crystal	symmetry	case	functional	remark	result
Ag12Al5Ga	P-62m, No. 189	-	PBEsol	-	electronic DOS in a window of about ±0.4 eV centered on the Fermi energy 0.270 states/eV per atom; mixing energy relative to Ag2Al and Ag2Ga in the P-62m structure 0.915 meV per atom
Ca2Nb3O8	C2/m, No. 12	neutral V_Nb (site 2 of 2), 26-atom supercell, referenced to the pure elements	AM05	doubtful: it includes the strain energy of another functional's geometry	ΔE_f 0.6 eV
Hf3NbAl2	P-3m1, No. 164	W_Hf (11-fold site), 1 out of 18	r2SCAN	-	electronic DOS in a window of about ±0.4 eV centered on the Fermi energy 0.688 states/eV per atom
MgCd2Zn3Se6	Cm, No. 8	neutral O_i, 36-atom supercell, referenced to the pure elements	MACE-MPA-0 (machine-learned potential)	-	ΔE_f -0.3 eV
LaAl2SnSi	Cmcm, No. 63	-	HSE12s+SOC	-	electronic DOS in a window of about ±0.4 eV centered on the Fermi energy 0.533 states/eV per atom
uranium diarsenide (UAs2)	Pnma, No. 62	(010) surface, slab thickness = 3.8 Å	PBEsol	-	VBM depth below vacuum 5.3 eV
Au2Cu3InSn6	R-3	-	HSE06	doubtful: it includes the strain energy of another functional's geometry	formation enthalpy 0.0 eV/atom
Ti4MnSe8	F-43m, No. 216	(001) surface, slab thickness = 10.4 Å	r2SCAN	doubtful	work function φ 5.1 eV